Calculated properties

| Crystal | Space group | Case | Method | Result |
|---|---|---|---|---|
| Ga4Sb2AsP | P-42m | - | PET-MAD-S 1.6 (machine-learned potential) | volume 25.0 Å³ per atom |
| GeSi₃ | P3m1 | +2.4% biaxial strain in the (0001) plane | GW (G0W0@PBE) | calculated smallest direct gap 0.738 eV |
| MoGaAs | I4mm | -0.8% biaxial strain in the (110) plane | PBEsol | density of states within about 0.2 eV of the Fermi level 0.217 states/eV per atom; mean Fermi velocity 3.570 10⁵ m/s; energy relative to the unstrained cell 2.399 meV/atom; mean in-plane stress, positive in tension -3.305 GPa |
| NbWMo₂Ge₈ | Pmmm | +2% uniaxial strain along [100], other dimensions held | MACE-MPA-0 (machine-learned potential) | energy relative to the unstrained cell 5.032 meV/atom; uniaxial stress, positive in tension 4.967 GPa |